Computed values

gas-phase reaction Pb(OMe)2 → Pb(OMe) + OMe by ωB97M(2)//PBE0-D3(BJ) (remark: not checked against measurements) -> bond-breaking enthalpy at 298 K 275.3 kJ mol⁻¹
gas-phase reaction AgCl(SMe2) → AgCl + Me2S by r2SCAN-D4//PBE0-D3(BJ) (remark: not checked against measurements) -> bond-breaking enthalpy at 298 K 143.5 kJ mol⁻¹
gas-phase reaction Fe(mmp)3 → Fe(mmp)2 + mmp, mmp: 1-methoxy-2-methyl-2-propoxo by PBE0-D3(BJ) (remark: not checked against measurements) -> bond-breaking enthalpy at 298 K 251.0 kJ mol⁻¹, entropy change of the reaction at 298 K and 1 bar 221 J/(mol K)
gas-phase reaction ZrCl3I → ZrCl3 + I by ωB97M(2)//PBE0-D3(BJ) (remark: not checked against measurements) -> bond-breaking enthalpy at 298 K 328.2 kJ mol⁻¹
gas-phase reaction ZrCl(OMe)3 → ZrCl(OMe)2 + OMe by r2SCAN-D4//PBE0-D3(BJ) (remark: not checked against measurements) -> bond-breaking enthalpy at 298 K 451.1 kJ mol⁻¹
gas-phase reaction WF5(OtBu) → WF5 + OtBu by PBE0-D3(BJ) (remark: not checked against measurements) -> bond-breaking enthalpy at 298 K 385.4 kJ mol⁻¹, entropy change of the reaction at 298 K and 1 bar 195 J/(mol K)
gas-phase reaction GaCl2(NEtMe) → GaCl(NEtMe) + Cl by PBE0-D3(BJ) (remark: not checked against measurements) -> bond-breaking enthalpy at 298 K 416.2 kJ mol⁻¹, entropy change of the reaction at 298 K and 1 bar 131 J/(mol K)
gas-phase reaction SnMe2(OMe)2 → SnMe(OMe)2 + Me by ωB97M-V//PBE0-D3(BJ) -> bond-breaking enthalpy at 298 K 286.8 kJ mol⁻¹, reaction Gibbs energy, Δ_rG, at T = 298 K and p = 1 bar 238 kJ mol⁻¹, reaction Gibbs energy, Δ_rG, at T = 500 K and p = 1 bar 204 kJ mol⁻¹, reaction Gibbs energy, Δ_rG, at T = 700 K and p = 1 bar 169 kJ mol⁻¹
gas-phase reaction SiH3(dmae) → SiH3 + dmae, dmae: 2-dimethylaminoethoxo by PBE0-D3(BJ) (remark: not checked against measurements) -> bond-breaking enthalpy at 298 K 427.8 kJ mol⁻¹, entropy change of the reaction at 298 K and 1 bar 182 J/(mol K)
the gas-phase reaction TiCp(NMe2)3 → TiCp(NMe2)2 + NMe2 by ωB97M(2)//PBE0-D3(BJ) (remark: not checked against measurements) -> bond-breaking enthalpy at 298 K 290.6 kJ mol⁻¹
gas-phase reaction PMe → P + Me by PBE0-D3(BJ) -> bond-breaking enthalpy at 298 K 278.8 kJ mol⁻¹, entropy change of the reaction at 298 K and 1 bar 114 J/(mol K)
the gas-phase reaction WF5(SH) → WF5 + SH by ωB97M(2)//PBE0-D3(BJ) (remark: not checked against measurements) -> bond-breaking enthalpy at 298 K 236.0 kJ mol⁻¹
gas-phase reaction SnMe3(NSi2H6) → SnMe3 + NSi2H6, NSi2H6: disilylamido by ωB97M(2)//PBE0-D3(BJ) (remark: not checked against measurements) -> bond-breaking enthalpy at 298 K 377.7 kJ mol⁻¹
gas-phase reaction GeH3(NH2) → GeH3 + NH2 by ωB97M-V//PBE0-D3(BJ) (remark: not checked against measurements) -> bond-breaking enthalpy at 298 K 346.9 kJ mol⁻¹, reaction Gibbs energy, Δ_rG, at T = 298 K and p = 1 bar 303 kJ mol⁻¹, reaction Gibbs energy, Δ_rG, at T = 500 K and p = 1 bar 272 kJ mol⁻¹, reaction Gibbs energy, Δ_rG, at T = 700 K and p = 1 bar 242 kJ mol⁻¹
gas-phase reaction BHF2 → BHF + F by CCSD(T)//PBE0-D3(BJ) (remark: not checked against measurements) -> bond-breaking enthalpy at 298 K 719.6 kJ mol⁻¹
gas-phase reaction MnCp(CO)2(SMe2) → MnCp(CO)2 + Me2S by CCSD(T)//PBE0-D3(BJ) (remark: a ground state's spin is unsure) -> bond-breaking enthalpy at 298 K 166.7 kJ mol⁻¹
gas-phase reaction TiCl(OMe)3 → TiCl(OMe)2 + OMe by PBE0-D3(BJ) (remark: not checked against measurements) -> bond-breaking enthalpy at 298 K 371.7 kJ mol⁻¹, entropy change of the reaction at 298 K and 1 bar 183 J/(mol K)
gas-phase reaction Hf(NMe2)3(NiPr2) → Hf(NMe2)3 + NiPr2 by ωB97M(2)//PBE0-D3(BJ) (remark: not checked against measurements) -> bond-breaking enthalpy at 298 K 402.7 kJ mol⁻¹
gas-phase reaction Sc(acnac)3 → Sc(acnac)2 + acnac, acnac: 4-methylamino-3-penten-2-onato by ωB97M-V//PBE0-D3(BJ) (remark: not checked against measurements; the functionals disagree widely) -> bond-breaking enthalpy at 298 K 472.5 kJ mol⁻¹, reaction Gibbs energy, Δ_rG, at T = 298 K and p = 1 bar 404 kJ mol⁻¹, reaction Gibbs energy, Δ_rG, at T = 500 K and p = 1 bar 356 kJ mol⁻¹, reaction Gibbs energy, Δ_rG, at T = 700 K and p = 1 bar 309 kJ mol⁻¹
the gas-phase reaction GeH2 → GeH + H by r2SCAN-D4//PBE0-D3(BJ) -> bond-breaking enthalpy at 298 K 281.8 kJ mol⁻¹
the gas-phase reaction Hf(CF3)(OMe)3 → Hf(OMe)3 + CF3 by ωB97M(2)//PBE0-D3(BJ) (remark: not checked against measurements) -> bond-breaking enthalpy at 298 K 335.6 kJ mol⁻¹
gas-phase reaction Sn(iBu)4 → Sn(iBu)3 + iBu by ωB97M-V//PBE0-D3(BJ) -> bond-breaking enthalpy at 298 K 285.5 kJ mol⁻¹, reaction Gibbs energy, Δ_rG, at T = 298 K and p = 1 bar 222 kJ mol⁻¹, reaction Gibbs energy, Δ_rG, at T = 500 K and p = 1 bar 177 kJ mol⁻¹, reaction Gibbs energy, Δ_rG, at T = 700 K and p = 1 bar 131 kJ mol⁻¹
gas-phase reaction Ti(NMe2)2 → Ti(NMe2) + NMe2 by ωB97M-V//PBE0-D3(BJ) (remark: not checked against measurements; unsure, as CCSD(T) disagrees) -> bond-breaking enthalpy at 298 K 336.0 kJ mol⁻¹, reaction Gibbs energy, Δ_rG, at T = 298 K and p = 1 bar 284 kJ mol⁻¹, reaction Gibbs energy, Δ_rG, at T = 500 K and p = 1 bar 246 kJ mol⁻¹, reaction Gibbs energy, Δ_rG, at T = 700 K and p = 1 bar 209 kJ mol⁻¹
the gas-phase reaction TaF4(NH2) → TaF3(NH2) + F by PBE0-D3(BJ) -> bond-breaking enthalpy at 298 K 587.6 kJ mol⁻¹, entropy change of the reaction at 298 K and 1 bar 158 J/(mol K)
the gas-phase reaction TaCl4(OiPr) → TaCl3(OiPr) + Cl by r2SCAN-D4//PBE0-D3(BJ) -> bond-breaking enthalpy at 298 K 389.0 kJ mol⁻¹
gas-phase reaction BMe3(SMe2) → BMe3 + Me2S by CCSD(T)//PBE0-D3(BJ) -> bond-breaking enthalpy at 298 K 35.5 kJ mol⁻¹
the gas-phase reaction In(dmap) → In + dmap, dmap: 1-dimethylamino-2-propoxo by r2SCAN-D4//PBE0-D3(BJ) (remark: not checked against measurements; spin-orbit coupling is treated only roughly) -> bond-breaking enthalpy at 298 K 342.1 kJ mol⁻¹
gas-phase reaction Nb(OtBu)5 → Nb(OtBu)4 + OtBu by PBE0-D3(BJ) (remark: not checked against measurements) -> bond-breaking enthalpy at 298 K 338.5 kJ mol⁻¹, entropy change of the reaction at 298 K and 1 bar 203 J/(mol K)
the gas-phase reaction BeH2 → BeH + H by ωB97M(2)//PBE0-D3(BJ) (remark: not checked against measurements) -> bond-breaking enthalpy at 298 K 389.8 kJ mol⁻¹
gas-phase reaction Mn(acac)2 → Mn(acac) + acac, acac: acetylacetonato by ωB97M-V//PBE0-D3(BJ) (remark: not checked against measurements) -> bond-breaking enthalpy at 298 K 449.1 kJ mol⁻¹, reaction Gibbs energy, Δ_rG, at T = 298 K and p = 1 bar 388 kJ mol⁻¹, reaction Gibbs energy, Δ_rG, at T = 500 K and p = 1 bar 345 kJ mol⁻¹, reaction Gibbs energy, Δ_rG, at T = 700 K and p = 1 bar 302 kJ mol⁻¹
the gas-phase reaction NiCl2(NH3) → NiCl2 + NH3 by PBE0-D3(BJ) (remark: this method missed its lab check) -> bond-breaking enthalpy at 298 K 117.9 kJ mol⁻¹, entropy change of the reaction at 298 K and 1 bar 120 J/(mol K)
gas-phase reaction La(NHtBu)3 → La(NHtBu)2 + NHtBu by CCSD(T)//PBE0-D3(BJ) (remark: not checked against measurements) -> bond-breaking enthalpy at 298 K 367.7 kJ mol⁻¹